DFT results

Crystal; Symmetry; Case; Method; Remark; Work function [eV]; measured
CsCl-type ruthenium aluminide; -; (110) face, 4.2 Å film; PBE; -; 4.71; -
hexagonal TaNb5N6; #189; (10-10) face, 13.3 Å film; PBE; -; 4.05; -
trigonal HfTiN2; #164; (10-10) face, 10.5 Å film; PBEsol; -; 4.12; -
Ti2NbCN2; P-3m1; (10-10) surface, 5.3 Å film; optB88-vdW; -; 4.20; -
cubic MnPtSb; #216; (110) face, 6.5 Å film; PBEsol; -; 4.61; -
4H(b)-tantalum diselenide; -; nanosheet, 2 layers; LDA; doubtful; 5.76; -
tetragonal molybdenum disilicide; -; (110) face, 13.5 Å film; vdW-DF-C09; -; 4.18; MoSi2 (I4/mmm): work function = 4.73 eV
orthorhombic LiB2C4; #38; (010) face, 3.9 Å film; RPBE; -; 5.08; -
B19 TiAu; -; (110) face, 7.3 Å film; PBEsol; -; 4.14; -
titanium; -; (111) thin film, about 14 Å thick, with Nb for the outermost Ti; PBE; -; 4.75; -
InTe; I4/mcm; (101) surface, 10.7 Å film; HSE03; -; 4.20; -
bcc potassium; -; (111) face, 12.0 Å film; PBE; -; 2.18; K (Im-3m): work function = 2.25 eV (mean of literature values)
monoclinic MnFe5; #10; (100) face, 7.2 Å film; PBEsol; doubtful; 4.14; -
hexagonal PtTe; #194; (10-10) face, 7.3 Å film; PBEsol; -; 4.57; -
orthorhombic AuCuSn2; #44; (010) face, 5.3 Å film; PBE; -; 4.35; -
orthorhombic ZrPtSi2; #26; (010) face, 20.8 Å film; PBEsol; -; 3.09; -